{"formula": "Sc₆Si₂C(111) slab", "sg": "Fm3̄m, cubic", "case": "slab thickness = 15.0 Å", "xc": "HSE06", "remark": "doubtful: it includes the strain energy of another functional's geometry", "surface energy σ [J/m2]": 1.16}
{"formula": "ordered Cd₀.₃₇₅Zn₀.₆₂₅S₀.₇₅Te₀.₂₅", "sg": "P3m1, trigonal", "case": "iodine-for-sulfur substitution (IS) (site 2 of 6), substitution level 1/18", "xc": "r2SCAN", "calculated widest band gap in the vicinity of the Fermi level [eV]": 0.549, "calculated E_gap (HOMO-LUMO) [eV]": 0.000}
{"formula": "BaIrRh₂In₄(101̄0) slab", "sg": "R3̄m, rhombohedral", "case": "slab thickness = 3.9 Å", "xc": "r²SCAN+SOC", "calculated E_gap [eV]": 0.00}
{"formula": "Pb₂CdTe₃(112̄0) slab", "sg": "P3̄m1, trigonal", "case": "slab thickness = 11.1 Å", "xc": "r2SCAN", "surface energy σ [J/m2]": 0.30}
{"formula": "LaOH", "sg": "F4̄3m, cubic", "case": "neutral vacant oxygen site (VO), calculated in a cell of 24 atoms", "xc": "HSE06", "calculated widest band gap in the vicinity of the Fermi level [eV]": 3.296, "calculated E_gap (HOMO-LUMO) [eV]": 0.121}
{"formula": "HfTi₄MoN₆(110) slab", "sg": "C2/m, monoclinic", "case": "slab thickness = 8.6 Å", "xc": "r²SCAN+rVV10", "WF [eV]": 3.10}
{"formula": "Ta₂W(0001) slab", "sg": "P3̄m1, trigonal", "case": "slab thickness = 8.5 Å", "xc": "HSE06", "WF [eV]": 3.78}
{"formula": "Ta₂RuN₃(101̄0) slab", "sg": "P6̄2m, hexagonal", "case": "slab thickness = 4.4 Å", "xc": "r2SCAN", "average nearest-neighbor distance [angstrom]": 1.967, "separation of the film's two opposite outermost atomic planes [angstrom]": 3.354, "shortest interatomic distance d_min [angstrom]": 1.967}
{"formula": "Cs2TcBr6", "sg": "Fm-3m", "case": "(110) surface, 11.1 Å film", "xc": "PET-OMat-S (machine-learned potential)", "surface energy σ [J/m2]": 0.06}
{"formula": "Ir2Co", "sg": "C2/m", "case": "(100) surface, 9.3 Å film", "xc": "optPBE-vdW", "DOS within ~0.2 eV of EF [states/eV per atom]": 1.475, "spin polarization near the Fermi level [%]": -14.76, "largest atomic spin magnetic moment [μ_B]": 1.524}
{"formula": "Hf8B5C3", "sg": "I4/mmm", "xc": "r2SCAN", "DOS within ~0.4 eV of EF [states/eV per atom]": 0.388}
{"formula": "Ni₆CuAgAl₄", "sg": "I4/mmm, tetragonal", "xc": "TM", "DOS within ~0.4 eV of EF [states/eV per atom]": 0.488, "energy relative to the composition-weighted average of Ni₃CuAl₂ and Ni₃AgAl₂ in their P4/mmm forms [meV/atom]": 21.19}